Task: estimate the PET-OMAD-S (machine-learned potential) result for MgZn4Se5 (I-4).
Answer: atomic volume 23 Å^3/atom

Q: What does r2SCAN+rVV10 give for intermetallic Hf2TiMnAl3 (P6mm) (remark: doubtful)?
A: The electronic DOS in a window of about ±0.2 eV centered on the Fermi energy is 0.476 states/eV per atom, the DOS spin polarization near EF is 40.44 % and the largest atomic spin magnetic moment is 3.385 μB.

Q: What does DFT (PBEsol) give for the sodium calcium phosphide NaCaP (P4/nmm)?
A: The Voigt–Reuss–Hill shear modulus is 31.75 GPa, the modulus of elasticity (Hill average) is 76.74 GPa, the c11 is 91.61 GPa, the c12 is 15.33 GPa and the c13 is 23.61 GPa.

Task: estimate the DFT (r2SCAN) result for Sr5LaMg2Ag4 (I4/mmm).
Answer: c33 35.57 GPa, c44 17.58 GPa, ν (Hill average) 0.292, polycrystalline longitudinal sound velocity 3.191 km/s, shear sound speed (polycrystalline) 1.730 km/s and Debye temperature from elastic constants 182.2 K

Task: estimate the DFT (r2SCAN) result for the magnesium gallium phosphide MgGaP (P4/nmm).
Answer: frequency of the lowest Γ-point optical mode (negative values denote imaginary frequencies) 67.49 cm⁻¹

Task: estimate the hybrid DFT (HSE06) result for Ga2Al2PSb3 (Cm).
Answer: computed lowest direct band-gap energy E_dir 1.071 eV and harmonic average of the effective mass of holes over crystal directions 0.173 m_e

Q: What does DFT (r2SCAN) give for the strontium cadmium sulfide SrCd3S4 (P4/mmm)?
A: The atomic volume is 22 Å^3/atom.

Task: estimate the PET-OMAD-S (machine-learned potential) result for intermetallic Pt5Al (P4/mmm).
Answer: heat of formation -0.4 eV per atom

Task: estimate the DFT (r2SCAN) result for the hafnium zirconium iridium arsenide HfZrIr2As2 (P-4m2).
Answer: frequency of the lowest Γ-point optical mode (negative values denote imaginary frequencies) 104.8 cm⁻¹

Task: estimate the DFT (PBEsol) result for MgZn3Ge2O8 (R-3m).
Answer: heat of formation -1.8 eV per atom

Task: estimate the r2SCAN+D3(BJ) result for AuPS2 (Pm) (+1% equibiaxial strain in (100)).
Answer: computed lowest direct band-gap energy E_dir 0.969 eV

Q: What does BEEF-vdW give for TlInZnSiTe4 (I222) (+1.5% uniaxial strain along [100])?
A: The computed lowest direct band-gap energy E_dir is 0.469 eV.